Relaxed structures from a DFT study of an extra Cl atom in amorphous Ta50C25N25

They can include metastable forms, forms that only their symmetry keeps from distorting, and reference structures, such as a clean host or a free molecule. Many lattices were held, and may come from another functional. Learned potentials proposed many of the starting structures, and made any amorphous part.

A cell of the glass with one added Cl atom (28 C, 1 Cl, 28 N and 56 Ta atoms), relaxed in r2SCAN:
113
Lattice="11.2137 0.1837 -0.1675 0.1822 11.0135 0.0896 -0.1683 0.0916 11.1235" pbc="T T T"
C 10.307 0.233 0.125
Ta 6.042 0.32 0.251
Ta 6.716 8.458 0.278
Ta 2.677 2.022 0.476
N 0.15 5.863 0.605
Ta 9.689 9.394 0.773
N 3.614 4.109 0.905
N 1.214 3.347 1.028
Ta 4.32 6.051 0.993
Ta 1.428 10.401 1.02
N 8.868 4.968 1.128
Ta 1.466 7.306 1.138
Ta 8.7 1.15 1.208
N 6.404 6.488 1.412
Ta 4.162 9.458 1.544
C 9.979 2.706 1.704
Cl 6.431 3.142 1.823
Ta 10.968 4.633 1.878
Ta 8.666 6.796 1.943
N 10.463 8.014 2.184
C 4.971 0.129 2.339
N 2.166 8.844 2.378
C 9.064 10.501 2.525
Ta 2.742 4.079 2.698
N 1.006 0.34 2.765
N 1.504 5.929 2.844
Ta 6.941 9.787 2.791
Ta 3.122 1.045 3.015
Ta 8.522 3.787 3.003
C 4.21 5.577 3.236
N 5.043 8.464 3.254
Ta 11.007 1.927 3.358
Ta 6.1 6.569 3.411
C 9.805 5.487 3.531
Ta 3.205 7.434 3.503
N 7.808 8.007 3.615
Ta 5.955 1.548 3.727
N 3.991 2.77 3.681
N 0.932 3.377 3.924
Ta 9.605 9.017 3.884
Ta 0.153 6.718 4.013
Ta 1.652 9.835 4.149
Ta 8.58 0.64 4.256
N 6.927 4.834 4.339
Ta 4.723 10.009 4.598
C 9.469 2.58 4.718
C 6.763 10.771 4.844
C 2.711 0.382 4.914
Ta 4.841 4.228 4.853
Ta 8.364 6.356 4.937
N 0.192 8.694 5.025
Ta 10.655 4.316 5.215
C 3.248 8.664 5.436
C 5.851 2.482 5.666
Ta 2.087 2.4 5.765
Ta 7.816 3.451 5.754
C 6.424 7.07 5.845
N 9.222 8.086 5.816
N 0.516 5.964 5.919
Ta 7.374 9.064 5.993
C 3.284 4.124 6.278
C 5.51 6.142 6.359
Ta 1.606 7.784 6.372
C 8.994 5.082 6.611
Ta 10.403 9.701 6.633
Ta 6.914 0.867 6.675
Ta 10.222 1.606 6.68
Ta 2.685 10.464 6.878
C 0.418 3.103 7.004
Ta 4.732 8.161 6.976
Ta 4.562 2.463 7.271
Ta 10.163 6.822 7.3
Ta 1.412 4.945 7.527
C 2.809 1.373 7.553
C 8.328 2.228 7.637
Ta 4.219 5.388 7.719
C 8.107 10.113 7.704
Ta 7.35 6.079 7.769
C 1.196 9.307 7.764
N 2.763 6.919 7.979
C 5.585 0.957 8.301
Ta 9.826 3.892 8.265
N 4.024 9.618 8.291
N 5.402 3.837 8.446
N 10.343 8.568 8.454
Ta 1.399 2.285 8.771
Ta 6.151 9.948 8.815
C 10.553 1.792 8.873
N 2.661 4.187 8.947
C 6.296 7.678 8.885
C -0.003 5.572 9.036
Ta 7.071 2.962 9.137
Ta 8.439 8.419 9.129
Ta 8.659 0.523 9.216
Ta 1.071 7.605 9.203
Ta 3.635 0.429 9.323
N 8.005 4.736 9.385
Ta 0.222 10.392 9.452
Ta 4.084 7.887 9.826
N 4.715 5.815 9.996
Ta 4.175 3.802 10.176
C 1.585 0.665 10.331
Ta 9.605 5.803 10.364
Ta 1.35 4.746 10.537
C 7.697 10.104 10.488
Ta 6.669 5.995 10.588
N 7.41 1.758 10.654
N 2.414 6.737 10.724
C 4.858 9.787 10.715
N 4.403 1.795 10.763
Ta 10.921 2.261 10.937
C 8.535 7.521 11.03
N 0.454 8.864 10.977

A cell of the glass after its guest was taken out (28 C, 28 N and 56 Ta atoms), relaxed in r2SCAN:
112
Lattice="11.2137 0.1837 -0.1675 0.1822 11.0135 0.0896 -0.1683 0.0916 11.1235" pbc="T T T"
C 10.294 0.24 0.129
Ta 6.001 0.346 0.289
Ta 6.717 8.453 0.281
Ta 2.665 2.027 0.468
N 0.137 5.863 0.597
Ta 9.664 9.411 0.798
N 3.614 4.104 0.904
N 1.208 3.353 1.022
Ta 4.347 6.047 1.005
Ta 1.431 10.413 1.026
N 8.703 4.966 1.09
Ta 1.453 7.312 1.13
Ta 8.642 1.185 1.234
N 6.402 6.531 1.455
Ta 4.164 9.448 1.55
C 9.951 2.726 1.706
Ta 10.952 4.631 1.859
Ta 8.663 6.797 1.94
N 10.47 8.023 2.182
C 5.003 0.124 2.331
N 2.162 8.844 2.376
C 9.071 10.513 2.543
Ta 2.752 4.059 2.695
N 1.015 0.342 2.773
N 1.503 5.924 2.828
Ta 6.964 9.756 2.811
Ta 3.162 1.056 3.001
Ta 8.526 3.797 3.005
C 4.203 5.577 3.232
Ta 11.008 1.928 3.341
N 5.042 8.465 3.266
Ta 6.065 6.574 3.444
N 4.162 2.774 3.516
C 9.797 5.487 3.501
Ta 3.194 7.424 3.502
N 7.829 7.983 3.6
Ta 5.996 1.514 3.694
N 0.928 3.368 3.922
Ta 9.616 9.017 3.889
Ta 0.159 6.71 4.007
Ta 1.669 9.844 4.15
Ta 8.586 0.624 4.278
N 6.936 4.805 4.286
Ta 4.73 10.003 4.603
C 9.472 2.558 4.715
Ta 4.886 4.196 4.81
C 2.741 0.408 4.904
Ta 8.374 6.352 4.913
C 6.773 10.759 4.865
N 0.205 8.694 5.025
Ta 10.646 4.304 5.179
C 3.25 8.672 5.435
C 5.874 2.467 5.657
Ta 2.038 2.376 5.804
Ta 7.822 3.435 5.757
C 6.429 7.071 5.842
N 9.218 8.096 5.822
N 0.498 5.961 5.923
Ta 7.385 9.063 6.031
C 3.274 4.079 6.22
C 5.513 6.138 6.337
Ta 1.619 7.772 6.367
C 8.974 5.095 6.61
Ta 10.42 9.699 6.629
Ta 6.927 0.864 6.701
Ta 10.206 1.592 6.698
Ta 2.701 10.459 6.871
C 0.384 3.111 7.012
Ta 4.722 8.149 6.984
Ta 4.562 2.449 7.244
Ta 10.159 6.826 7.301
Ta 1.397 4.929 7.512
C 2.792 1.367 7.565
C 8.313 2.237 7.658
Ta 4.196 5.36 7.668
C 8.112 10.122 7.732
Ta 7.327 6.085 7.789
C 1.209 9.311 7.758
N 2.818 6.946 7.976
C 5.57 0.953 8.3
Ta 9.817 3.884 8.259
N 4.028 9.617 8.299
N 5.388 3.835 8.415
N 10.347 8.578 8.451
Ta 1.393 2.289 8.789
Ta 6.151 9.952 8.837
C 10.551 1.791 8.878
N 2.67 4.207 8.935
C 6.307 7.681 8.9
C 0.001 5.577 9.025
Ta 8.443 8.426 9.136
Ta 7.045 2.981 9.168
Ta 1.087 7.613 9.198
Ta 3.635 0.429 9.318
Ta 8.644 0.54 9.266
N 8.017 4.732 9.357
Ta 0.216 10.396 9.455
Ta 4.091 7.877 9.832
N 4.762 5.817 10.026
Ta 4.187 3.832 10.181
C 1.58 0.664 10.331
Ta 9.607 5.811 10.332
Ta 1.34 4.751 10.526
C 7.691 10.117 10.513
N 7.338 1.81 10.717
Ta 6.733 5.936 10.669
N 2.415 6.729 10.727
C 4.847 9.79 10.728
N 4.39 1.814 10.769
Ta 10.899 2.259 10.947
C 8.543 7.528 11.037
N 0.468 8.876 10.968

A cell of the glass after its guest was taken out (28 C, 28 N and 56 Ta atoms), relaxed in r2SCAN:
112
Lattice="11.2137 0.1837 -0.1675 0.1822 11.0135 0.0896 -0.1683 0.0916 11.1235" pbc="T T T"
C 10.258 0.172 0.01
Ta 6.036 0.198 0.163
Ta 2.679 2.101 0.383
N 0.151 5.949 0.519
N 3.582 4.121 0.841
Ta 9.261 9.589 0.825
N 1.18 3.405 0.948
Ta 4.408 6.053 0.939
Ta 1.344 10.48 0.933
Ta 1.529 7.356 1.014
N 8.819 5.019 1.053
Ta 8.63 1.347 1.223
N 6.457 6.533 1.454
Ta 4.191 9.409 1.482
C 10.03 2.793 1.707
Ta 10.967 4.74 1.804
Ta 8.757 6.894 1.949
N 10.464 8.219 2.151
N 2.173 8.917 2.245
C 4.962 0.106 2.295
Ta 2.726 4.114 2.628
C 8.985 10.686 2.585
N 0.95 0.37 2.716
N 7.339 2.168 2.673
N 1.49 5.953 2.751
Ta 6.844 9.725 2.79
Ta 3.074 1.079 2.882
Ta 8.549 3.839 3.018
C 4.2 5.59 3.174
N 5.062 8.46 3.207
Ta 10.994 1.979 3.351
Ta 6.07 6.569 3.42
Ta 3.192 7.443 3.404
N 4.03 2.8 3.537
C 9.826 5.593 3.474
N 7.777 7.974 3.522
Ta 5.789 1.583 3.726
N 0.921 3.42 3.906
Ta 0.159 6.843 3.875
Ta 9.527 9.104 3.875
Ta 1.626 9.843 4.045
Ta 8.487 0.742 4.232
N 6.95 4.849 4.305
Ta 4.686 10.056 4.512
C 9.434 2.689 4.707
C 2.713 0.429 4.81
Ta 4.834 4.234 4.794
C 6.723 10.798 4.838
Ta 8.378 6.39 4.894
N 0.132 8.79 4.968
Ta 10.698 4.437 5.132
C 3.162 8.718 5.304
Ta 2.06 2.466 5.748
C 5.892 2.592 5.662
Ta 7.861 3.568 5.816
N 9.16 8.147 5.784
N 0.471 6.048 5.864
C 6.445 7.138 5.932
Ta 7.333 9.098 6.079
C 3.265 4.161 6.223
Ta 1.544 7.824 6.286
C 5.547 6.194 6.393
Ta 10.362 9.774 6.585
Ta 6.912 0.932 6.657
Ta 10.185 1.67 6.655
C 8.827 5.224 6.713
Ta 4.556 8.178 6.805
Ta 2.655 10.521 6.779
C 0.39 3.16 6.952
Ta 4.557 2.501 7.222
Ta 10.137 6.823 7.239
C 2.776 1.412 7.512
Ta 1.452 4.966 7.46
C 8.323 2.281 7.629
Ta 4.217 5.411 7.689
C 1.18 9.356 7.665
C 8.16 10.243 7.681
N 2.803 7.01 7.893
C 5.538 0.929 8.234
Ta 9.819 3.949 8.246
Ta 7.043 6.499 8.157
N 3.979 9.626 8.189
N 5.389 3.849 8.416
N 10.407 8.59 8.389
Ta 1.367 2.368 8.725
Ta 6.103 9.939 8.675
C 10.532 1.857 8.846
N 2.762 4.313 8.992
C -0.024 5.632 8.971
Ta 1.079 7.623 9.116
Ta 8.583 8.626 9.095
Ta 3.619 0.451 9.247
Ta 8.645 0.599 9.23
Ta 7.059 3.01 9.15
Ta 0.285 10.49 9.342
N 8.048 4.771 9.377
Ta 3.954 7.927 9.664
C 5.371 6.322 9.886
Ta 4.372 3.858 10.248
C 1.567 0.753 10.274
Ta 9.548 5.969 10.313
Ta 1.296 4.772 10.438
C 7.502 10.069 10.37
N 2.479 6.671 10.631
C 4.811 9.703 10.629
N 4.419 1.83 10.702
N 7.319 1.757 10.673
N 0.931 8.948 10.7
Ta 10.891 2.266 10.914
Ta 6.853 5.277 11.031
C 8.708 7.736 11.032
Ta 6.467 8.137 11.036

A cell of the glass with one added Cl atom (28 C, 1 Cl, 28 N and 56 Ta atoms), relaxed in r2SCAN:
113
Lattice="11.2137 0.1837 -0.1675 0.1822 11.0135 0.0896 -0.1683 0.0916 11.1235" pbc="T T T"
C 10.284 0.22 0.05
Ta 6.598 8.387 0.107
Ta 6.033 0.27 0.194
Ta 2.57 2.006 0.42
N 0.189 5.881 0.57
N 3.379 4.307 0.675
Cl 6.125 3.837 0.785
Ta 9.517 9.464 0.76
Ta 4.426 6.147 0.905
N 1.153 3.345 0.98
Ta 1.494 7.361 1.035
Ta 1.392 10.425 0.962
N 8.839 5.01 1.109
Ta 8.673 1.276 1.203
N 6.44 6.655 1.445
Ta 4.128 9.448 1.502
C 10.015 2.761 1.701
Ta 10.972 4.682 1.866
Ta 8.694 6.854 1.94
N 10.435 8.138 2.143
C 4.971 0.128 2.31
N 2.136 8.875 2.32
C 8.917 10.553 2.461
Ta 2.74 4.149 2.578
N 0.953 0.369 2.699
N 7.408 2.07 2.736
N 1.518 5.992 2.785
Ta 6.838 9.712 2.779
Ta 3.094 1.061 2.921
Ta 8.544 3.824 2.987
C 4.237 5.593 3.11
N 5.022 8.475 3.223
Ta 11.017 1.963 3.349
Ta 6.091 6.581 3.437
Ta 3.191 7.423 3.42
C 9.812 5.602 3.499
N 7.795 7.991 3.544
N 4.004 2.816 3.555
Ta 5.811 1.578 3.764
N 0.919 3.461 3.865
Ta 0.152 6.811 3.928
Ta 9.557 9.085 3.871
Ta 1.629 9.869 4.088
Ta 8.524 0.69 4.16
N 6.928 4.834 4.291
Ta 4.682 10.048 4.548
C 9.438 2.667 4.696
C 2.702 0.446 4.835
Ta 4.823 4.25 4.79
C 6.743 10.801 4.817
Ta 8.361 6.406 4.925
N 0.143 8.764 4.971
Ta 10.69 4.41 5.137
C 3.161 8.714 5.339
Ta 2.107 2.472 5.725
C 5.858 2.589 5.689
Ta 7.85 3.555 5.782
N 0.525 6.018 5.843
C 6.432 7.116 5.835
N 9.16 8.167 5.779
Ta 7.319 9.107 6.051
C 3.292 4.194 6.235
Ta 1.538 7.835 6.313
C 5.514 6.232 6.393
Ta 6.9 0.948 6.638
Ta 10.22 1.649 6.61
C 8.933 5.147 6.642
Ta 10.359 9.761 6.602
Ta 4.598 8.235 6.816
Ta 2.642 10.524 6.794
C 0.454 3.149 6.929
Ta 10.139 6.835 7.212
Ta 4.565 2.582 7.31
C 2.835 1.414 7.461
Ta 1.418 5.01 7.456
C 8.362 2.238 7.606
Ta 4.219 5.475 7.715
C 1.162 9.352 7.72
C 8.117 10.187 7.68
Ta 7.259 6.126 7.874
N 2.77 7.014 7.93
Ta 9.89 3.916 8.225
N 4.014 9.661 8.193
C 5.585 1.018 8.295
N 10.295 8.576 8.399
N 5.429 4.008 8.583
Ta 1.445 2.349 8.717
Ta 6.113 10.023 8.704
C 10.585 1.833 8.808
N 2.677 4.294 8.91
C 0.007 5.591 8.95
Ta 7.103 2.956 9.08
Ta 1.011 7.615 9.146
Ta 8.45 8.391 9.055
Ta 8.668 0.535 9.195
Ta 3.64 0.509 9.271
N 8.145 4.673 9.365
Ta 0.246 10.428 9.394
Ta 3.837 8.09 9.766
C 5.376 6.698 9.853
C 1.568 0.658 10.249
Ta 4.111 3.623 10.156
Ta 9.706 5.874 10.261
C 7.617 10.079 10.386
Ta 1.378 4.759 10.519
N 7.42 1.782 10.635
N 2.42 6.739 10.633
C 4.792 9.85 10.641
N 4.35 1.724 10.835
Ta 7.056 5.849 10.814
Ta 10.881 2.268 10.882
N 0.52 8.892 10.858
C 8.498 7.552 10.999

A cell of the glass with one added Cl atom (28 C, 1 Cl, 28 N and 56 Ta atoms), relaxed in r2SCAN:
113
Lattice="10.9231 0.0665 -0.241 0.0669 10.9614 -0.185 -0.2429 -0.1852 11.2615" pbc="T T T"
C 0.966 8.291 -0.12
C 8.704 1.843 0.043
Ta 9.959 6.855 -0.027
N 8.86 8.788 0.045
Ta 8.063 10.785 -0.031
N 6.014 10.27 0.15
Ta 5.266 1.394 0.265
Ta 4.391 4.257 0.297
N 8.207 5.686 0.305
C 1.292 0.277 0.533
Ta 2.018 6.41 0.458
Ta 4.901 8.001 0.529
N 6.107 3.138 1.066
C 5.632 6.014 1.058
Ta 2.436 9.41 1.125
Ta 10.564 9.328 1.247
Ta 10.472 1.462 1.276
Ta 2.383 1.948 1.444
Ta 7.573 7.503 1.439
C 2.561 4.457 1.557
C 9.245 3.63 1.766
Ta 0.321 4.512 1.833
Ta 7.751 2.133 1.907
C 3.179 7.519 1.948
C 0.163 6.82 1.991
N 4.335 1.089 2.061
Ta 7.219 4.842 2.073
Ta 5.858 10.612 2.191
N 5.902 8.559 2.382
Ta 4.187 5.719 2.62
N 0.787 2.618 2.745
N 8.864 8.646 2.683
C 9.442 4.595 2.836
C 0.186 10.744 2.937
Ta 5.129 2.892 2.988
Ta 9.551 6.695 3.296
Ta 8.918 10.678 3.254
N 7.376 6.56 3.353
Ta 1.583 6.875 3.491
Ta 4.074 8.665 3.621
Ta 2.194 3.915 3.685
Ta 3.264 0.805 3.845
C 6.987 3.638 3.94
N 6.923 10.563 3.912
C 9.066 1.726 4.019
N 4.158 4.279 4.205
Ta 7.259 8.481 4.23
Ta 0.28 1.499 4.445
Ta 1.297 9.632 4.373
Ta 7.037 1.622 4.713
N 4.934 1.556 4.782
Ta 8.943 3.762 4.755
C 0.05 7.833 4.933
N 2.676 7.798 5.035
N 2.202 2.277 5.058
Ta 6.806 5.655 5.125
N 1.701 5.238 5.213
C 9.544 7.993 5.203
C 3.27 10.329 5.169
C 8.909 9.452 5.26
Ta 5.443 10.497 5.422
Ta 3.71 5.918 5.498
N 0.38 0.045 6.049
N 10.488 2.739 6.005
Ta 4.245 3.078 6.029
C 7.108 7.45 6.145
Ta 9.277 0.861 6.343
N 5.341 5.111 6.539
Ta 1.212 6.78 6.499
Ta 10.675 9.29 6.475
C 7.156 0.465 6.568
Ta 1.388 3.711 6.62
N 8.086 4.674 6.61
Ta 3.393 8.841 6.678
Ta 2.192 0.507 6.821
N 10.717 5.324 6.84
Ta 8.935 6.654 6.985
Ta 7.562 9.395 7.084
N 5.331 9.287 7.24
N 2.877 2.363 7.349
N 5.588 2.477 7.373
Ta 9.452 3.558 7.618
C 3.192 6.887 7.6
Ta 5.477 7.103 7.575
N 9.615 10.493 7.889
Ta 6.577 4.108 8.039
N 2.386 10.066 8.086
C 0.263 7.795 8.181
Ta 6.652 1.117 8.499
N 1.753 4.222 8.649
Cl 0.74 1.479 8.955
Ta 4.048 2.582 8.975
C 7.966 2.745 8.971
Ta 0.065 5.708 9.106
C 9.144 6.811 9.147
N 7.154 10.126 9.133
Ta 3.157 5.558 9.185
Ta 2.07 8.131 9.31
N 4.707 0.707 9.389
Ta 10.186 9.046 9.399
Ta 5.076 9.592 9.408
Ta 9.397 1.078 9.504
C 4.969 4.315 9.559
Ta 7.585 8.097 9.594
C 5.452 7.506 9.701
Ta 2.595 0.173 10.121
Ta 6.271 5.725 10.381
Ta 1.338 3.416 10.514
C 3.362 9.312 10.684
Ta 8.882 3.761 10.759
C 10.673 10.75 10.817
C 3.145 2.201 10.868
C -0.056 4.852 11.053

A cell of the glass after its guest was taken out (28 C, 28 N and 56 Ta atoms), relaxed in r2SCAN:
112
Lattice="10.9231 0.0665 -0.241 0.0669 10.9614 -0.185 -0.2429 -0.1852 11.2615" pbc="T T T"
C 8.707 1.802 -0.07
Ta 9.982 6.873 -0.063
C 0.97 8.239 -0.127
Ta 8.04 10.752 -0.022
N 8.817 8.758 0.094
N 5.996 10.299 0.141
Ta 5.09 1.379 0.259
Ta 4.321 4.189 0.334
N 8.191 5.717 0.27
Ta 2.029 6.365 0.453
Ta 4.892 8.006 0.51
C 1.165 0.09 0.898
N 6.044 3.071 1.038
C 5.593 5.992 1.038
Ta 2.45 9.316 1.117
Ta 10.615 9.396 1.191
Ta 10.452 1.539 1.25
Ta 7.567 7.515 1.42
Ta 2.373 2.062 1.49
C 9.216 3.61 1.728
C 2.616 4.487 1.677
Ta 7.721 2.107 1.813
Ta 0.326 4.503 1.802
Ta 7.189 4.825 2.044
C 0.174 6.797 1.98
C 3.189 7.463 1.965
N 4.22 1.02 2.086
Ta 5.797 10.584 2.198
N 5.895 8.54 2.365
Ta 4.235 5.719 2.658
N 8.852 8.627 2.681
N 0.745 2.664 2.785
C 9.417 4.59 2.777
Ta 5.103 2.865 2.989
C 0.083 10.717 3.027
Ta 8.878 10.671 3.173
N 7.357 6.543 3.33
Ta 9.545 6.665 3.262
Ta 1.577 6.872 3.493
Ta 4.058 8.634 3.619
Ta 2.204 3.929 3.736
Ta 3.254 0.823 3.916
C 6.961 3.633 3.915
N 6.907 10.556 3.907
C 9.053 1.722 3.969
N 4.174 4.259 4.239
Ta 7.253 8.468 4.206
Ta 0.279 1.488 4.432
Ta 1.311 9.656 4.382
Ta 7.051 1.621 4.681
Ta 8.917 3.771 4.713
N 4.947 1.567 4.825
C 0.065 7.81 4.913
N 2.178 2.274 5.095
Ta 6.799 5.668 5.126
N 2.692 7.794 5.059
C 9.566 7.932 5.184
C 8.903 9.388 5.241
N 1.72 5.212 5.27
C 3.265 10.373 5.275
Ta 5.462 10.507 5.43
Ta 3.733 5.915 5.515
N 10.475 2.806 5.883
N 0.37 0.066 6.062
Ta 4.325 3.101 6.079
C 7.118 7.459 6.141
Ta 9.344 0.933 6.381
Ta 10.64 9.303 6.431
C 7.222 0.471 6.537
Ta 1.248 6.794 6.502
N 8.124 4.701 6.571
N 5.356 5.095 6.56
Ta 1.398 3.665 6.675
Ta 3.406 8.861 6.725
Ta 2.153 0.535 6.898
N 10.748 5.365 6.859
Ta 8.95 6.636 6.987
Ta 7.58 9.39 7.088
N 5.354 9.312 7.243
N 2.942 2.344 7.348
N 5.649 2.488 7.431
Ta 9.562 3.574 7.592
C 3.225 6.88 7.62
Ta 5.498 7.125 7.598
N 9.679 10.568 7.876
Ta 6.64 4.154 8.035
C 0.346 7.853 8.142
N 2.455 10.125 8.174
Ta 6.847 1.158 8.471
N 1.801 4.203 8.662
C 8.081 2.773 8.946
Ta 4.021 2.519 9.044
Ta 0.129 5.769 9.107
C 9.198 6.848 9.126
N 7.196 10.137 9.148
Ta 3.196 5.507 9.183
Ta 2.135 8.148 9.329
Ta 10.288 9.087 9.321
Ta 5.004 9.688 9.397
N 5.077 0.872 9.454
Ta 9.713 1.216 9.475
C 4.953 4.242 9.585
Ta 7.617 8.099 9.579
C 5.462 7.59 9.712
Ta 1.919 0.14 10.227
Ta 0.931 3.122 10.2
Ta 6.231 5.731 10.368
Ta 8.876 3.763 10.733
C 3.309 9.461 10.673
C 2.883 2.067 10.773
C -0.027 4.814 11.018
C -0.163 10.731 10.992

A cell of the glass after its guest was taken out (28 C, 28 N and 56 Ta atoms), relaxed in r2SCAN:
112
Lattice="10.9231 0.0665 -0.241 0.0669 10.9614 -0.185 -0.2429 -0.1852 11.2615" pbc="T T T"
C 10.826 10.858 -0.392
Ta 9.981 6.804 -0.118
C 0.928 8.235 -0.124
Ta 7.996 10.781 -0.08
C 8.744 1.782 0
N 8.795 8.767 0.022
Ta 5.211 1.43 0.248
N 5.958 10.297 0.151
N 8.208 5.72 0.296
Ta 4.374 4.281 0.363
Ta 2.015 6.394 0.429
Ta 4.858 8.09 0.532
N 6.101 3.159 1.061
C 5.63 6.085 1.063
Ta 2.287 9.486 1.145
Ta 10.469 9.217 1.284
Ta 10.479 1.454 1.377
Ta 7.579 7.533 1.429
Ta 2.379 2.1 1.468
C 9.26 3.606 1.725
Ta 7.74 2.111 1.825
Ta 0.339 4.533 1.835
C 2.599 4.608 1.78
C 3.156 7.63 1.878
C 0.093 6.789 1.956
N 4.319 1.147 2.065
Ta 7.208 4.851 2.053
Ta 5.865 10.67 2.206
N 5.911 8.599 2.382
Ta 4.22 5.82 2.647
N 8.872 8.625 2.704
N 0.803 2.67 2.784
C 9.423 4.563 2.8
C 0.323 10.738 2.858
Ta 5.126 2.923 2.991
Ta 9.53 6.611 3.348
Ta 8.939 10.656 3.286
N 7.39 6.557 3.358
Ta 1.556 7.034 3.371
Ta 4.075 8.691 3.609
Ta 3.23 0.812 3.825
C 9.054 1.723 3.93
C 6.996 3.657 3.94
Ta 2.172 3.945 3.85
N 6.944 10.577 3.92
N 4.193 4.331 4.174
Ta 7.241 8.478 4.227
Ta 1.318 9.613 4.388
Ta 0.255 1.515 4.469
Ta 7.043 1.637 4.69
N 4.917 1.641 4.832
Ta 8.965 3.756 4.754
C 0.072 7.76 4.945
N 2.653 7.789 5.041
N 2.18 2.164 5.061
Ta 6.807 5.64 5.111
C 3.271 10.314 5.15
C 9.553 7.928 5.208
C 8.914 9.394 5.277
Ta 3.855 6.11 5.402
Ta 5.438 10.527 5.421
N 2.398 4.763 5.909
N 0.333 0.02 6.022
N 10.389 2.651 5.989
Ta 4.263 3.236 6.037
C 7.128 7.436 6.149
Ta 9.328 0.828 6.443
Ta 10.715 9.219 6.432
Ta 1.267 6.598 6.48
C 7.18 0.488 6.577
N 8.085 4.667 6.622
N 5.324 5.121 6.573
Ta 3.373 8.85 6.699
Ta 2.156 0.483 6.789
Ta 1.313 3.396 6.838
N 10.759 5.237 6.769
Ta 8.968 6.598 6.961
Ta 7.527 9.376 7.079
N 5.322 9.309 7.239
N 2.994 2.239 7.27
N 5.564 2.523 7.402
Ta 5.505 7.144 7.587
Ta 9.516 3.515 7.654
C 3.196 6.948 7.673
N 9.755 10.508 7.909
Ta 6.599 4.115 8.052
C 0.324 7.708 8.107
N 2.357 10.085 8.108
Ta 6.641 1.136 8.486
N 1.94 4.105 8.744
Ta 3.888 2.669 9.021
C 7.972 2.692 8.996
Ta 0.126 5.615 9.076
C 9.246 6.811 9.094
N 7.146 10.134 9.134
Ta 3.21 5.576 9.234
Ta 2.074 8.186 9.327
Ta 10.236 9.01 9.329
N 4.663 0.771 9.395
Ta 5.042 9.633 9.433
Ta 9.609 1.157 9.495
Ta 7.64 8.043 9.509
C 4.978 4.315 9.613
C 5.425 7.548 9.732
Ta 2.504 0.283 10.046
Ta 0.902 2.977 10.217
Ta 6.246 5.756 10.397
C 3.263 9.419 10.697
Ta 8.87 3.738 10.757
C 3.029 2.308 10.881
C 0.008 4.734 11.018
C 0.664 0.692 11.192

A cell of the glass after its guest was taken out (28 C, 28 N and 56 Ta atoms), relaxed in r2SCAN:
112
Lattice="10.9231 0.0665 -0.241 0.0669 10.9614 -0.185 -0.2429 -0.1852 11.2615" pbc="T T T"
Ta 9.908 6.75 -0.161
C 0.901 8.341 -0.127
Ta 7.95 10.754 -0.127
C 8.806 1.78 -0.004
N 8.461 8.575 0.137
N 5.77 10.198 0.119
Ta 5.212 1.381 0.227
Ta 4.449 4.298 0.342
N 8.196 5.678 0.32
Ta 1.999 6.489 0.439
C 1.657 0.459 0.54
Ta 4.777 8.101 0.479
N 6.139 3.11 1.035
C 5.624 6.09 1.013
Ta 10.642 1.179 1.24
Ta 10.264 9.144 1.153
Ta 2.055 9.541 1.283
Ta 2.57 2.237 1.46
Ta 7.386 7.473 1.459
C 9.26 3.605 1.705
Ta 7.805 2.064 1.803
Ta 0.36 4.512 1.813
C 2.583 4.694 1.776
C 0.062 6.75 1.911
C 3.15 7.618 1.872
Ta 7.221 4.773 2.049
N 4.267 1.105 2.072
Ta 5.828 10.639 2.203
N 5.885 8.574 2.399
Ta 4.237 5.808 2.616
N 0.885 2.623 2.741
N 8.827 8.542 2.704
C 9.457 4.525 2.791
C 0.3 10.577 2.809
Ta 5.173 2.91 2.987
Ta 9.574 6.602 3.334
Ta 1.574 6.948 3.329
Ta 9.007 10.608 3.279
N 7.427 6.489 3.376
Ta 4.073 8.679 3.553
Ta 3.364 0.828 3.936
C 7.085 3.612 3.928
Ta 2.239 3.966 3.887
N 6.975 10.55 3.887
C 9.186 1.663 3.95
N 4.285 4.379 4.139
Ta 7.274 8.437 4.231
Ta 1.388 9.597 4.345
Ta 0.441 1.488 4.474
Ta 7.127 1.599 4.668
Ta 9.063 3.7 4.761
N 5.021 1.656 4.877
C 0.122 7.731 4.891
N 2.662 7.754 4.965
Ta 6.908 5.584 5.14
C 3.355 10.245 5.103
C 9.607 7.906 5.173
C 8.969 9.373 5.23
Ta 3.939 6.134 5.373
Ta 5.503 10.52 5.418
N 2.374 2.111 5.456
N 2.501 4.715 5.894
N 0.401 -0.014 6.02
N 10.511 2.6 6.017
Ta 4.287 3.308 5.97
C 7.245 7.396 6.161
Ta 9.372 0.798 6.367
Ta 1.335 6.504 6.373
Ta 10.785 9.173 6.392
C 7.227 0.477 6.546
N 8.167 4.619 6.636
N 5.392 5.101 6.562
Ta 3.454 8.814 6.623
Ta 2.187 0.336 6.861
Ta 9.087 6.573 6.928
Ta 1.454 3.378 7.012
N -0.056 5.084 7.008
Ta 7.627 9.387 7.054
N 5.423 9.28 7.177
N 5.449 2.506 7.44
Ta 5.542 7.14 7.537
C 3.209 6.92 7.561
Ta 9.594 3.478 7.674
N 9.671 10.454 7.822
Ta 6.603 4.099 8.05
C 0.401 7.615 8.01
N 1.98 1.771 8.315
Ta 6.641 1.136 8.444
N 2.974 9.931 8.373
N 2.126 4.365 8.732
Ta 3.859 2.836 8.84
C 7.989 2.651 8.972
Ta 0.184 5.663 9.058
C 9.218 6.805 9.066
N 7.087 10.127 9.099
Ta 10.22 8.969 9.222
Ta 3.382 5.867 9.333
Ta 1.976 8.294 9.347
Ta 4.99 9.715 9.307
N 4.737 0.899 9.382
Ta 7.568 8.027 9.508
Ta 9.666 1.004 9.579
C 4.991 4.37 9.561
C 5.248 7.567 9.656
Ta 2.488 0.492 9.952
Ta 0.961 3.083 10.008
Ta 6.311 5.758 10.347
Ta 8.847 3.723 10.695
C 3.137 2.418 10.839
C 9.858 10.359 10.789
C 0.655 1.182 10.941
C 0.029 4.747 11.009
